| Compound | Symmetry | System | Functional | Result |
|---|---|---|---|---|
| V5Se2S2 | C2/m, no. 12 | (001) in-plane biaxial strain of +3.6% | HSE12s | density of states within about 0.2 eV of the Fermi level 0.433 states/eV per atom; energy relative to the unstrained cell 29.63 meV/atom; mean in-plane stress, positive in tension 8.382 GPa |
| MgLaNi2Al2 | P-3m1, no. 164 | in the MgLaNi2Ga2 lattice | MVS | density of states within about 0.2 eV of the Fermi level 0.619 states/eV per atom |
| Pd2Ga3 | P6_3/mmc, no. 194 | - | GGA-PBEsol | density of states within about 0.2 eV of the Fermi level 0.367 states/eV per atom; elastic constant C11 110.7 GPa; elastic constant C12 118.2 GPa; elastic constant C13 96.39 GPa; elastic constant C33 192.0 GPa; elastic constant C44 71.31 GPa |
| Ga4BN4As | R3m, no. 160 | 4 GPa | rev-vdW-DF2 | density of states within about 0.2 eV of the Fermi level 0.135 states/eV per atom |
| CsPo | F-43m, no. 216 | - | TASK | density of states within about 0.2 eV of the Fermi level 6.352 states/eV per atom; mean Fermi velocity 0.364 10⁵ m/s |
| tetragonal TaRu | - | (100) in-plane biaxial strain of +1% | TPSS | density of states within about 0.2 eV of the Fermi level 1.010 states/eV per atom; mean Fermi velocity 4.848 10⁵ m/s; energy relative to the unstrained cell 3.503 meV/atom; mean in-plane stress, positive in tension 3.816 GPa |
| Ti4W5 | P-3m1, no. 164 | - | MS-B86bl | density of states within about 0.2 eV of the Fermi level 1.297 states/eV per atom |
| TiAgCuAl | F-43m, no. 216 | in the ScAgCuAl lattice | GGA-PBEsol | density of states within about 0.2 eV of the Fermi level 0.526 states/eV per atom; mean Fermi velocity 4.146 10⁵ m/s; shear modulus (Hill average) 30.64 GPa; Young's modulus (Hill average) 83.01 GPa; elastic constant C11 107.7 GPa; elastic constant C12 88.75 GPa |